InAl6Sb3As4 (space group C2/m) by r2SCAN => N(E) within ~0.4 eV of E$_{F}$ 0.334 states/eV per atom
Co$_{5}$Ir$_{3}$Nb$_{4}$ (space group P2/m) by HSE06 => N(E) within ~0.4 eV of E$_{F}$ 0.585 states/eV per atom, spin polarisation near the Fermi level -3.05 %, largest local magnetic moment (spin contribution) 2.147 Bohr magnetons
HfInMgZr (space group P2/m) by PBEsol => N(E) within ~0.4 eV of E$_{F}$ 0.813 states/eV per atom, largest normal-mode wavenumber at the simulation cell's Brillouin-zone center 272.2 cm-1, formation energy referenced to the P4/mmm phases of MgZr$_{2}$In and MgHf$_{2}$In -3.366 meV atom⁻¹
S$_{3}$Se$_{3}$Te$_{2}$Ti$_{4}$ (space group P3m1) by v2-sregTM => N(E) within ~0.4 eV of E$_{F}$ 0.471 states/eV per atom
Sn$_{2}$Te$_{3}$ (space group C2/m) by r2SCAN+rVV10 => N(E) within ~0.4 eV of E$_{F}$ 0.438 states/eV per atom
AuInSn (space group Pmn2$_{1}$) by r2SCAN => N(E) within ~0.4 eV of E$_{F}$ 0.395 states/eV per atom, Drude plasma energy ħω_p averaged over directions 6.051 eV, direction-averaged resistivity scaling figure of merit (ρ$_{0λ}$) 12.92 10⁻¹⁶ Ω m²
GeSi$_{4}$Sn (space group P3m1), +1.6% uniaxial strain along [0001], other dimensions held by r2SCAN => N(E) within ~0.4 eV of E$_{F}$ 0.077 states/eV per atom, elastic strain energy 3.119 meV atom⁻¹, uniaxial normal stress (compression negative) 2.689 GPa
FeBe3 (space group P4/mmm), +0.8% uniaxial strain along [110] by PBEsol (remark: not the ground state) => N(E) within ~0.4 eV of E$_{F}$ 0.533 states/eV per atom, largest normal-mode wavenumber at the simulation cell's Brillouin-zone center 599.8 cm-1, largest local magnetic moment (spin contribution) 1.029 Bohr magnetons, elastic strain energy 0.518 meV atom⁻¹, uniaxial normal stress (compression negative) 2.004 GPa
AuLiNi$_{6}$Pt$_{4}$ (space group I4/mmm), on the lattice of Pt4Pd6LiAu by PBEsol => N(E) within ~0.4 eV of E$_{F}$ 1.447 states/eV per atom, spin polarisation near the Fermi level -49.67 %, largest local magnetic moment (spin contribution) 0.793 Bohr magnetons
AlAs$_{2}$Ga$_{2}$Sb (space group C222) by HISS => N(E) within ~0.4 eV of E$_{F}$ 0.276 states/eV per atom
ScAlGe (space group P21/m) by HSE06 => N(E) within ~0.4 eV of E$_{F}$ 0.269 states/eV per atom
Al$_{4}$NiPdRu$_{4}$ (space group Amm2) by r2SCAN => N(E) within ~0.4 eV of E$_{F}$ 0.972 states/eV per atom, largest normal-mode wavenumber at the simulation cell's Brillouin-zone center 368.4 cm-1